First-principles data

According to AM05, trirutile ZnTa$_2$O$_6$ (uniaxial [001] strain of +1.5%) has a calculated min. direct gap of 2.735 eV. As measured, unstrained ZnTa2O6 (Pbcn) has a band gap of 4.36 eV.
According to r²SCAN, PbMg4SeTe4 [I4/mmm] has a calculated min. direct gap of 1.275 eV.
According to LDA, Cl [P2$_1$/c, monoclinic] (under 3 GPa) has a calculated min. direct gap of 1.573 eV.
According to HSE06, KAlS2 [I-4m2] has a calculated min. direct gap of 4.005 eV.